HgYb (space group #221) / r2SCAN / colour CIELAB (L*): 80 / colour CIELAB (a*): 6 / colour CIELAB (b*): -1 / colour CIELAB (C*): 6
Na3Li3V2F12 (space group R-3c) / r2SCAN+U / shear modulus: 24.2 GPa / Young's modulus: 62.1 GPa / Poisson ratio: 0.28 / density: 2.98 g/cm³ / hydrostatic bulk modulus: 47.9 GPa / universal anisotropy index: 0.00; vs measured: Na3Li3V2F12 (garnet, Ia-3d): density = 2.93 g/cm³ (powder, experimental density, not X-ray)
Zn<sub>2</sub>IrLa<sub>8</sub> (space group #12) / r2SCAN / nearest neighbours (La–Ir): 2.99 Å / nearest neighbours (La–Zn): 3.02 Å
Bi<sub>4</sub>SnBa<sub>2</sub> (space group #139) / r2SCAN+rVV10 / electrons per atom (filled shells, Bi 6s): 1.9 / band centre from the Fermi level (filled shells, Bi 6s): -10.57 eV / electrons per atom (filled shells, Bi 6p): 3.6 / band centre from the Fermi level (filled shells, Bi 6p): -2.09 eV
SnInAgSe<sub>3</sub> (space group #63) / HSE06 / calculated least direct gap: 1.23 eV / calculated band gap with spin-orbit coupling: 1.08 eV / calculated least direct gap with spin-orbit coupling: 1.23 eV
Al<sub>2</sub>RbCsBr<sub>8</sub> (space group #148) / r2SCAN+rVV10 / energy above hull: 7 meV/atom / cohesive energy: 3.35 eV/atom / density: 3.50 g/cm³
ZrLaGe (space group #139) / r2SCAN / colour CIELAB (L*): 73 / colour CIELAB (a*): 3 / colour CIELAB (b*): 3 / colour CIELAB (C*): 4
PdErLaTe<sub>3</sub> (space group #11) / HSE06 (remark: 4f levels left out) / calculated band gap: 0.1 eV
CuLa<sub>3</sub>N (space group #62) / r2SCAN / quadrupole coupling size (N): 0.419 MHz / highest NQR line (N): 0.400 MHz
Mn2CuSnGe (space group Pmma) / r2SCAN / elastic constant (C44): 34.5 GPa / elastic constant (C55): 38.1 GPa / elastic constant (C66): 58.0 GPa
ZnNi<sub>7</sub>Ca<sub>2</sub>As<sub>3</sub> (space group #119) / r2SCAN / formation energy: -0.5 eV per atom
TiTa3W4 (space group Immm) / r2SCAN / states at the Fermi level: 0.92 per eV per atom
PaTl<sub>2</sub>KS<sub>4</sub> (space group #10) / r2SCAN+rVV10 shifted to the HSE06 gap / refractive index at long wavelengths: 2.53 / electronic permittivity: 6.40 / refractive index at 589 nm: 2.78 / birefringence at long wavelengths: 0.298 / birefringence at 589 nm: 0.448 / onset of direct absorption at 1 per μm: 2.45 eV
ZnMgLiF<sub>6</sub> (space group #102) / r2SCAN / formation energy: -2.8 eV per atom
Pd<sub>3</sub>RhLa<sub>2</sub>P<sub>4</sub> (space group #115) / r2SCAN / electrons per atom (filled shells, La 5d): 2.2 / band centre from the Fermi level (filled shells, La 5d): -3.08 eV / electrons per atom (filled shells, La 4f): 0.2 / band centre from the Fermi level (filled shells, La 4f): -2.21 eV / electrons per atom (filled shells, Rh 4d): 8.4 / band centre from the Fermi level (filled shells, Rh 4d): -2.63 eV
Cd<sub>2</sub>BaAs<sub>2</sub>S<sub>6</sub> (space group #64) / r2SCAN+rVV10 shifted to the HSE06 gap / refractive index at long wavelengths: 2.48 / electronic permittivity: 6.16 / refractive index at 589 nm: 2.65 / birefringence at long wavelengths: 0.118 / birefringence at 589 nm: 0.154 / onset of direct absorption at 1 per μm: 2.77 eV
Ag<sub>5</sub>PdSc<sub>6</sub> (space group #65) / r2SCAN / unscreened plasma energy of free electrons: 4.72 eV / least unscreened plasma energy over polarisations: 4.44 eV / lowest plasmon: 11.26 eV / plasmonic quality −ε1/ε2 at 633 nm: 0.48 / sunlight absorbed by an opaque piece: 40 % / daylight through a 10 nm film: 55 %
IrSbSe (space group Pca21) / r2SCAN+SOC / valence spin splitting: 52 meV / conduction spin splitting: 11 meV / conduction spin splitting coefficient α: 0.25 eV Å
ScLiRb<sub>2</sub>Br<sub>6</sub> (space group #225) / HSE06 / calculated least direct gap: 4.34 eV / calculated band gap with spin-orbit coupling: 4.24 eV / calculated least direct gap with spin-orbit coupling: 4.24 eV
KN<sub>2</sub>H<sub>6</sub>S (space group #15) / r2SCAN+rVV10 / states at the Fermi level per eV per atom of its element (N 2p): 0.00 / states at the Fermi level per eV per atom of its element (H 1s): 0.00 / states at the Fermi level per eV per atom of its element (S 3p): 0.00
AgRaLiAs<sub>2</sub> (space group #119) / HSE06 / calculated band gap with spin-orbit coupling: 0.00 eV
CuPtPdGe (space group #216) / r2SCAN / electrons per atom (filled shells, Ge 4s): 1.4 / band centre from the Fermi level (filled shells, Ge 4s): -9.84 eV / electrons per atom (filled shells, Ge 4p): 2.9 / band centre from the Fermi level (filled shells, Ge 4p): -4.87 eV
Cm<sub>2</sub>GeMoO<sub>8</sub> (space group #82) / r2SCAN / mean Bader basin volume (Cm): 16.2 Å³ / mean Bader basin volume (Ge): 7.4 Å³ / mean Bader basin volume (Mo): 9.5 Å³ / mean Bader basin volume (O): 13.1 Å³
Ir<sub>2</sub>MnHf<sub>4</sub> (space group #166) / r2SCAN / interband ε2 (0.5 eV): 22 / interband ε2 (0.75 eV): 22 / interband ε2 (1 eV): 18 / interband ε2 (1.25 eV): 16 / interband ε2 (1.5 eV): 17 / interband ε2 (2 eV): 17
Pd<sub>20</sub>Sr<sub>3</sub>P<sub>6</sub> (space group #225) / r2SCAN / calculated band gap: 0.0 eV
rhombohedral Ac1 La1 N2 (space group No. 166) / r2SCAN / electrons per atom (filled shells, La 5d): 1.5 / band centre from the valence band top (filled shells, La 5d): -1.72 eV / electrons per atom (filled shells, La 4f): 0.2 / band centre from the valence band top (filled shells, La 4f): -1.26 eV / electrons per atom (filled shells, Ac 6d): 1.4 / band centre from the valence band top (filled shells, Ac 6d): -1.78 eV
GaZn<sub>3</sub>Pt<sub>4</sub> (space group #139) / r2SCAN / bulk modulus: 199 GPa
Ga<sub>3</sub>CuPt<sub>2</sub> (space group #167) / r2SCAN / wavelength (dip in reflectance): 420 nm / reflectance (dip in reflectance): 47 %
Ni<sub>2</sub>Sc<sub>2</sub>Ge (space group #15) / r2SCAN / formation energy: -0.7 eV per atom
MgIr2Ge (space group Cmcm) / r2SCAN / absorption of a small sphere in water (400 to 700 nm): 16 μm²/μm³ / absorption of a small sphere in water (700 to 1350 nm): 5.6 μm²/μm³
Li3Cd2RhO6 (space group C2/m) / r2SCAN / formation energy: -1.4 eV per atom
Ti<sub>7</sub>Mg<sub>2</sub>O<sub>15</sub> (space group #11) / r2SCAN+U / electrons per atom (filled shells, Ti 3d): 2.0 / band centre from the Fermi level (filled shells, Ti 3d): -5.94 eV / electrons per atom (filled shells, O 2p): 5.0 / band centre from the Fermi level (filled shells, O 2p): -5.67 eV